r2SCAN+U gives ZnFeIrO6 [P-31c, No. 163] a magnitude of the spin contribution to the iron magnetic moment in the presence of SOC of 3.49 μ_B and a magnitude of the spin contribution to the iridium magnetic moment in the presence of SOC of 0.80 μ_B. r²SCAN predicts that Nd2B8O15 [P2/c, No. 13] (remark: 4f levels left out) has a theoretical VBM–CBM gap of 5.83 eV. r²SCAN gives HfCuSi [P4/nmm, No. 129] a G of 102 GPa, a Young's modulus E of 254 GPa, a Poisson coefficient of 0.24, a ρ of 9.89 g/cm^3, a bulk modulus B of 163 GPa and a universal elastic anisotropy index of 0.16. r²SCAN predicts that ScNiZn2 [F-43m] has an unscreened Drude plasma frequency ħω_p of 5.16 eV, a ħω of the lowest plasmon of 13.88 eV, a plasmonic figure of merit −ε′/ε″ at 633 nm of 0.67, a solar absorptance at zero transmittance of 38 %, a visible light transmission (VLT) through a 10 nm film of 41 % and a mean imaginary dielectric constant ε₂ due to interband transitions at wavelengths of 800 to 2500 nm of 34.